{"formula": "TaAlOx glass (Ta:Al = 75:25)", "xc": "r2SCAN+rVV10", "remark": "a learned potential made the glass", "harmonic heat capacity at 500 K [J/(g K)]": 0.394, "harmonic heat capacity at 600 K [J/(g K)]": 0.410}